At the optB86b-vdW level, MgHfPd2 (P63/mmc) shows a density of states within about 0.4 eV of the Fermi level of 0.591 states/eV per atom. According to DFT-HSE06, a neutral Ti vacancy (site 2 of 7) in Ti13Co2 (P-1) (30-atom cell) has a density of states within about 0.4 eV of the Fermi level of 0.784 states/eV per atom. At the r2SCAN+D3(BJ) level, the point defect Br_{S} (site 1 of 2) in 4Hb-tantalum(IV) sulfide (1 in 24) shows a density of states within about 0.4 eV of the Fermi level of 0.533 states/eV per atom. According to mBEEF, Ca3Pd9B2Sn (P-3m1) has a density of states within about 0.4 eV of the Fermi level of 0.314 states/eV per atom. At the r2SCAN+rVV10 level, Ni₁₆La₇ (#42) shows a density of states within about 0.4 eV of the Fermi level of 0.612 states/eV per atom. According to r2SCAN+SOC, MoTaAs₂ (#164) has a density of states within about 0.4 eV of the Fermi level of 0.436 states/eV per atom. At the DFT-HSE06 level, Mg2La3Ag (C2/m) shows a density of states within about 0.4 eV of the Fermi level of 0.827 states/eV per atom. At the DFT-HSE06 level, the point defect Vac_{Sc} (q = 0) in ordered ScGa₂.₅Al₀.₅ (#55) (32-atom cell) shows a density of states within about 0.4 eV of the Fermi level of 0.303 states/eV per atom. At the DFT-HSE06 level, the point defect Vac_{Ni} (q = 0) in NiRhLa₂B₂N₂ (#115) (32-atom cell) shows a density of states within about 0.4 eV of the Fermi level of 0.265 states/eV per atom. According to DFT-PBEsol, the point defect Sn_{Al} (next to 4 Rh and 4 Ru) in Al₄RhRu₃ (#123) (1 in 16) (remark: doubtful) has a density of states within about 0.4 eV of the Fermi level of 0.556 states/eV per atom. At the DFT-PBEsol level, the point defect Si_{Al} (next to 6 Al, 2 Ir and 5 Pd) in Al₄Pd₃Ir (#146) (1 in 16) shows a density of states within about 0.4 eV of the Fermi level of 0.361 states/eV per atom. According to DFT-r2SCAN, CuNb₈ (#69) has a density of states within about 0.4 eV of the Fermi level of 1.017 states/eV per atom. According to mBEEF, Mo₃TaGe₇Si (#6) has a density of states within about 0.4 eV of the Fermi level of 0.237 states/eV per atom. At the DFT-HSE06 level, V substituting for Nb (site 1 of 3) in Nb3MoAl2C2 (P3m1) (1 in 12) shows a density of states within about 0.4 eV of the Fermi level of 0.309 states/eV per atom. According to DFT-r2SCAN, the point defect Vac_{In} (q = 0) (next to 4 In and 8 Sc) in In₃Sc₂ (#83) (30-atom cell) has a density of states within about 0.4 eV of the Fermi level of 0.699 states/eV per atom. At the DFT-r2SCAN level, Sb substituting for P (site 5 of 6) in TaNb3AsP3 (Cm) (1 in 12) shows a density of states within about 0.4 eV of the Fermi level of 0.228 states/eV per atom. According to DFT-r2SCAN, the point defect Pb_{Al} in AlAu₂Sc (#225) (1 in 8) has a density of states within about 0.4 eV of the Fermi level of 0.367 states/eV per atom. According to DFT-PBEsol, the point defect Ag_{Mg} in Cu₄ScMg (#216) (25% Ag) has a density of states within about 0.4 eV of the Fermi level of 0.517 states/eV per atom. According to DFT-PBEsol, the point defect Pd_{Al} in AlZr₃C₂ MAX phase (#194) (1 in 6) has a density of states within about 0.4 eV of the Fermi level of 0.348 states/eV per atom. According to rev-vdW-DF2, a neutral Hf vacancy (site 1 of 3) in Hf3Pt2S3Se7 (P3m1) (45-atom cell) has a density of states within about 0.4 eV of the Fermi level of 0.283 states/eV per atom. At the DFT-r2SCAN level, WTi (#59) shows a density of states within about 0.4 eV of the Fermi level of 1.122 states/eV per atom. At the DFT-r2SCAN level, the point defect Sn_{Al} (site 1 of 3) in Al₅CuCo₄ (#123) (20% Sn) shows a density of states within about 0.4 eV of the Fermi level of 0.475 states/eV per atom. According to r2SCAN+rVV10, Mo₂WNbC₂ (#4) has a density of states within about 0.4 eV of the Fermi level of 0.471 states/eV per atom. At the DFT-r2SCAN level, a neutral C interstitial in RhCu7 (Fm-3m) (32-atom cell) shows a density of states within about 0.4 eV of the Fermi level of 0.358 states/eV per atom.